Computed values

An O atom (bonded to 2 In, 1 Ga and 1 Zn; 3.25 Å from the defect) at an O vacancy holding two H (charge 0; as two H on metals; the missing O was bonded to 1 In, 1 Ga and 1 Zn; nearest metals Zn at 2.6 Å, In at 2.6 Å, Ga at 2.7 Å, Zn at 2.9 Å and Zn at 3.2 Å) in InGaZnO$_4$ in a low-density amorphous state at 5.53 g/cm³ was studied in HSE06 on r2SCAN geometries (remark: such values missed their lab check; a learned potential made the glass), where its C_Q (e²qQ/h) of ¹⁷O equals -2.76 MHz.